Calculated properties

* CdMg3Te4 in Pm, #6: PET-OMAD-S (machine-learned potential) formation energy from the elements -0.71 eV atom⁻¹
* LaOI in P4/nmm: DFT (LDA) formation energy from the elements -3.14 eV atom⁻¹